Calculated properties

| formula | space group | functional | remark | volume [Å³/atom] |
|---|---|---|---|---|
| Ga₄N₃P | P-6m2, #187 | PBEsol+D3(BJ) | doubtful: it relaxed to a cell whose proportions differ from the given one's by over 8% | 17 |